Within r2SCAN with half a core hole, an O atom (neighbours Ga at 1.83 Å (which has 4 O), In at 2.10 Å (5 O), In at 2.30 Å (5 O)) in amorphous InGaZnO4 generated with a cooling rate of 270 K/ps (defect-free, melt-quenched sample 3, broadened by 1 eV, energy scale aligned to the experimental peak of ZnO) (remark: not checked against measurements; a learned potential made the glass) is found to have a peak cross-section of the O K-edge absorption (1st of 3 peaks) of 0.80 Mb, a peak cross-section of the O K-edge absorption (2nd of 3 peaks) of 1.12 Mb and a peak cross-section of the O K-edge absorption (3rd of 3 peaks) of 0.79 Mb. BH2OC(CH3)(CHC(CH3)(O))/Ni(111) was studied in detailed balance with unit sticking on optB88-vdW//rev-vdW-DF2 (remark: the same calculation in rev-vdW-DF2 missed its lab check on binding energies), where its log10 of the desorption rate constant in s⁻¹ (200 °C) equals 4.3, its log10 of the desorption rate constant in s⁻¹ (300 °C) equals 6.9 and its log10 of the desorption rate constant in s⁻¹ (400 °C) equals 8.7. the reaction CH3NC* + O* → CH2NC* + OH* on the Ru(0001) surface was studied in rev-vdW-DF2 (remark: this method missed its lab check), where its activation barrier from the separately adsorbed reactants equals 1.31 eV. Within rev-vdW-DF2 with HSE06 band edges, Y on the Sb site in orthorhombic Sb2Se3 (#62) (Wyckoff 4c, CN = 6 (Se), d_avg = 2.95 Å, μi = μi(elemental phase)) (remark: not checked against measurements) is found to have a formation energy with Fermi level in mid gap of -3.96 eV and a most stable charge with Fermi level in mid gap of 0.00 e.